Simulation summary

MS0 run on Zn₂BeTe₃ (Imm2) finished: calculated energy band gap = 2.16 eV
HSE06 run on Bi₂AuPd₃Sb₆(0001) slab (R3̄), film 3.7 angstroms in thickness finished: calculated energy band gap = 0.00 eV
HSE06 run on Ga₄YSr(100) slab (I4̄m2), film 8.4 angstroms in thickness finished: calculated energy band gap = 0.00 eV
PBEsol run on Sn₂GeTeSe₃ (Cm) finished: calculated energy band gap = 0.00 eV
HSE06 run on SnMgCs₂Te₄(100) slab (I4̄2m), film 4.5 angstroms in thickness finished: calculated energy band gap = 2.42 eV
rev-vdW-DF2 run on TaS2H (R3m), sheet, 1 layer finished: calculated energy band gap = 2.59 eV
HSE06 run on Pb₂O₃, (001)-oriented film, around 9 angstroms thick, outermost lead swapped out for germanium finished: calculated energy band gap = 0.46 eV
PBEsol+SOC run on ReBaF₆ (R3̄m) finished: calculated energy band gap = 1.25 eV
HSEsol run on Ru₂YbSi₂(100) slab (I4/mmm), film 8.3 angstroms in thickness finished: calculated energy band gap = 0.00 eV
HSE06 run on Co₃Nb, (0001)-oriented film, around 14 angstroms thick, outermost cobalt swapped out for rhodium finished: calculated energy band gap = 0.00 eV
AM05 run on ZnV₂N(101̄0) slab (P6₃/mmc), film 12.4 angstroms in thickness finished: calculated energy band gap = 0.00 eV
HSE06 run on K2NaZnF6, (110) film, about 9 Å thick finished: calculated energy band gap = 0.00 eV
GAM run on GaNi₂Y (P6₃/mmc) finished: calculated energy band gap = 0.00 eV
r2SCAN run on WRuO₅ (Amm2) finished: calculated energy band gap = 0.00 eV
r2SCAN run on RhIrFeSc (F4̄3m) finished: calculated energy band gap = 0.00 eV
BEEF-vdW run on TiMnS4 (C2/m) finished: calculated energy band gap = 0.00 eV